Simulation summary

The (011) face of orthorhombic Rb2S5 [P212121, orthorhombic] (terminated by a half-occupied layer of S over Rb2S2, from the bulk band edges) was studied in r2SCAN+rVV10, where its electron affinity equals 2.54 eV.
Within r²SCAN, the (31-1) face of monoclinic Ta2V2C3 [C2/m, monoclinic] (terminated by V over Ta2C3) is found to have a workfunction of 3.93 eV.
Within r2SCAN+rVV10, the (001) face of mackinawite (FeS) [P4/nmm, tetragonal] (terminated by S over 2 Fe) is found to have an outward shift δz of outer S atoms with respect to mid-slab of 0.03 Å.
monoclinic V3SBr6Cl [Cm, monoclinic] was studied in r2SCAN+U+rVV10, where its bulk interlayer spacing equals 6.00 Å and its d_min (interlayer, atom to atom) equals 3.70 Å.
Within r²SCAN, the (111) face of orthorhombic La3Ga2Sn3 [Cmcm, orthorhombic] (terminated by GaSn over LaSn) is found to have a workfunction of 3.92 eV.
Interstitial H in Li2HfF6 [P-31m] was studied in HSE, where its E(+1/-1) - E_VBM equals 6.82 eV and its E_CBM - E(+1/-1) equals 3.09 eV.
Within r²SCAN, the (010) face of monoclinic SrZn2F6 [C2/m, monoclinic] (terminated by SrZn2F6 over SrZn2F6) is found to have an outward shift δz of outer Sr atoms with respect to mid-slab of -0.18 Å and an outward shift δz of outer Zn atoms with respect to mid-slab of -0.08 Å.
The (0001) face of trigonal Cs2HfF6 [P-3m1, trigonal] (terminated by Cs over 3 F, from the bulk band edges) was studied in r²SCAN, where its electron affinity equals 0.01 eV.
Within DD-RSH-CAM, interstitial Zr in Lu2ZrO5 [Cmcm] is found to have an E(-2/-4) - E_VBM of 7.32 eV and an E_CBM - E(-2/-4) of 0.04 eV.
Within r²SCAN, the Fe_Ga-In_Ga associate in beta-Ga2O3 [C2/m, monoclinic] is found to have an E(+1/0) - E_VBM of 0.59 eV and an E(0/-1) - E_VBM of 3.17 eV.
Within r2SCAN with HSE06 band edges, H_i in monoclinic Ga7BN8 [Cm, monoclinic] (at the defect's most favorable μ limit) is found to have a defect formation energy ΔHD,q (q = +1, EF = EV) of -0.74 eV and a defect formation energy ΔHD,q (q = -1, EF = EV) of 4.51 eV.
Nb_Mo in double perovskite Ba2MgMoO6 was studied in r2SCAN with HSE06 band edges (remark: further charges may be stable), where its zero-phonon line energy E_ZPL for capture of an electron by the defect with charge 0 equals 2.59 eV, its E_rel (e⁻ capture at q = 0) equals 0.92 eV, its average phonon energy for electron capture in charge state 0 equals 51 meV, its lower-bound estimate of the Huang–Rhys parameter S for electron trapping in charge state 0 equals 17.8, its classical barrier height Eb for radiationless electron capture at defect charge 0 equals 0.76 eV and its vertical emission energy for radiative electron capture by the 0 state equals 1.67 eV.